Ba2CuCrF8 [Fmmm] (-1.5% biaxial strain in the (100) plane) was studied in DFT (PBE) (remark: doubtful), where its DOS near EF (about ±0.4 eV) equals 0.389 states/eV per atom and its spin polarization near the Fermi level equals 43.31 %.
Sn6SiC5 [Cm] was studied in r2SCAN+D3(BJ), where its DOS near EF (about ±0.4 eV) equals 0.234 states/eV per atom.
Zn₅Ni₅CaSr [#35] (uniaxially strained by +3% along [100]) was studied in TPSS, where its DOS near EF (about ±0.4 eV) equals 0.549 states/eV per atom, its strain-induced change in total energy equals 2.307 meV/atom and its longitudinal stress in uniaxial tension (+) or compression (−) equals 3.165 GPa.
IrNa₂O₃ [#12] (biaxially strained by -3% in the (001) plane) was studied in DFT (PBE), where its DOS near EF (about ±0.4 eV) equals 0.479 states/eV per atom, its spin polarization near the Fermi level equals -45.95 %, its highest spin moment of any atom equals 0.625 μ_B, its strain-induced change in total energy equals 14.63 meV/atom and its average in-plane stress (tensile positive) equals -6.116 GPa. In experiments on unstrained IrNa2O3 (C2/m), the ordered moment is 0.22 μB (for Ir, zigzag order, neutron diffraction).
Within DFT (LDA), RbNb2O6 [Fd-3m] is found to have a DOS near EF (about ±0.4 eV) of 0.545 states/eV per atom.
Ge3Si3C [Cm] (+2% uniaxial strain along [001]) was studied in GFN1-xTB (tight binding), where its DOS near EF (about ±0.4 eV) equals 0.107 states/eV per atom.
Within DFT (PBE), Mo2CuNiAl8 [P4/mmm] (-3.6% biaxial strain in the (100) plane) is found to have a DOS near EF (about ±0.4 eV) of 0.212 states/eV per atom.
NbTi₂N₃ [#47] was studied in DFT (PBEsol), where its DOS near EF (about ±0.4 eV) equals 0.426 states/eV per atom.
Within DFT (PBE), TaSi₇C₈ [#160] (uniaxially strained by +1.6% along [0001]) (remark: doubtful: the average over energy may be far from the value at the Fermi level itself, and can even change the other way) is found to have a DOS near EF (about ±0.4 eV) of 0.148 states/eV per atom.
VW2NbS8 [P3m1] (+2.25% biaxial strain in the (0001) plane) was studied in PBE+D3(BJ) (remark: doubtful: the average over energy may be far from the value at the Fermi level itself, and can even change the other way), where its DOS near EF (about ±0.4 eV) equals 0.310 states/eV per atom and its spin polarization near the Fermi level equals -16.49 %.
Within DFT (PBE), Zn₄MgHf [#51] (biaxially strained by +1.5% in the (001) plane) is found to have a DOS near EF (about ±0.4 eV) of 0.494 states/eV per atom, a strain-induced change in total energy of 3.443 meV/atom and an average in-plane stress (tensile positive) of 2.290 GPa.
CoGe [#62] was studied in DFT (PBEsol) (remark: doubtful), where its DOS near EF (about ±0.4 eV) equals 0.692 states/eV per atom.
Within DFT (PBE), Ru₆LaDyC₄ [#191] (biaxially strained by +2.4% in the (112̄0) plane) is found to have a DOS near EF (about ±0.4 eV) of 0.715 states/eV per atom, a spin polarization near the Fermi level of -37.71 %, a highest spin moment of any atom of 4.692 μ_B and an average in-plane stress (tensile positive) of 10.58 GPa.
ZrTaNb4N6 [P3m1] (at 20 GPa) was studied in DFT (PBE), where its DOS near EF (about ±0.4 eV) equals 0.416 states/eV per atom.
NbTi₇N₈ [#12] (uniaxially strained by -1% along [100]) was studied in DFT (PBEsol), where its DOS near EF (about ±0.4 eV) equals 0.415 states/eV per atom, its strain-induced change in total energy equals 1.214 meV/atom and its longitudinal stress in uniaxial tension (+) or compression (−) equals -4.069 GPa.
W3NbS7Se [P3m1] (-1% biaxial strain in the (0001) plane) was studied in optB88-vdW, where its DOS near EF (about ±0.4 eV) equals 0.194 states/eV per atom.
Fe [#139] (biaxially strained by +2% in the (001) plane) was studied in DFT (PBE), where its DOS near EF (about ±0.4 eV) equals 1.424 states/eV per atom, its highest spin moment of any atom equals 1.584 μ_B, its strain-induced change in total energy equals 12.02 meV/atom and its average in-plane stress (tensile positive) equals 8.823 GPa. In experiments on unstrained Fe (fcc, Fm-3m), the ordered moment is 0.7 μB (for Fe, metastable fcc phase).
HfTiNbN3 [P-3m1] was studied in optB88-vdW, where its DOS near EF (about ±0.4 eV) equals 0.405 states/eV per atom.
Within TPSS, Os₂CsO₆ [#227] is found to have a DOS near EF (about ±0.4 eV) of 0.615 states/eV per atom.
Within WC, Sn₅Cu₃Au₃Sb [#156] is found to have a DOS near EF (about ±0.4 eV) of 0.366 states/eV per atom.
Within SCAN, Sn₇Si₅ [#156] is found to have a DOS near EF (about ±0.4 eV) of 0.167 states/eV per atom.
Within DFT (PBEsol), TiCo6Ge6 [P6/mmm] is found to have a DOS near EF (about ±0.4 eV) of 0.789 states/eV per atom.
WS₂ [#205] (under 0.5 GPa) was studied in rev-vdW-DF2, where its DOS near EF (about ±0.4 eV) equals 1.031 states/eV per atom and its H − H(R3m) equals 651.5 meV/atom.
VSi₅C₆ [#115] (under 5 GPa) was studied in revTPSS, where its DOS near EF (about ±0.4 eV) equals 0.171 states/eV per atom.